First-principles data

Hf2S2Se4V (P-3m1), -0.8% uniaxial strain along [0001] by HSE06+D3(BJ) → magnetization M 0.11 μ_B/atom
Cs2TeO2F4 (I4/mmm), at 4 GPa by HSE → c lattice constant 9.545 Å, density ρ 4.891 g/cm³